Cl2 Cs2 F4 Rh1 (I4/mmm, #139), (100)-oriented surface, 3.5 Å thick film by r2SCAN+D3(BJ)-ATM -> surface energy 0.24 J/m^2
La2 Pd1 Zn1 (P2₁/m, #11), (100)-oriented surface, 11.1 Å thick film by DFT-PBEsol -> surface energy 0.72 J/m^2
BaCdO2 (Pnma), (001) surface, 17.9 Å film by DFT-PBEsol -> surface energy 0.86 J/m^2
Au2 I4 Rb1 Tl1 (I222, #23), (001)-oriented surface, 13.0 Å thick film by DFT-PBEsol -> surface energy 0.09 J/m^2
As2 La3 S1 (Immm, #71), (100)-oriented surface, 8.5 Å thick film by DFT-r2SCAN -> surface energy 1.20 J/m^2
Ru1 Sn1 Ti1 V1 (F4̄3m, #216), (110)-oriented surface, 8.9 Å thick film by DFT-HSE06 (remark: doubtful: it includes the strain energy of another functional's geometry) -> surface energy 2.12 J/m^2
Ti4TaRu3Al2 (P4mm), (110) surface, 4.3 Å film by DFT-r2SCAN -> surface energy 2.08 J/m^2
Co1 Ni4 (I4/m, #87), (001)-oriented surface, 6.9 Å thick film by r2SCAN+rVV10 -> surface energy 2.86 J/m^2
ordered In₀.₅Al₀.₅S (I4/mcm, #140), (100)-oriented surface, 7.8 Å thick film by r2SCAN+D4 -> surface energy 0.23 J/m^2
Fe2 Mn1 (Fmmm, #69), (001)-oriented surface, 6.0 Å thick film by DFT (LDA) (remark: doubtful: it includes the strain energy of another functional's geometry) -> surface energy 3.43 J/m^2
Cs1 Ga1 P1 (Immm, #71), (100)-oriented surface, 3.8 Å thick film by r2SCAN+D3(BJ)-ATM+SOC (remark: doubtful: it includes the strain energy of another functional's geometry) -> surface energy 0.54 J/m^2
CsBeCl3 (C2/m), (110) surface, 20.9 Å film by DFT-PBEsol -> surface energy 0.11 J/m^2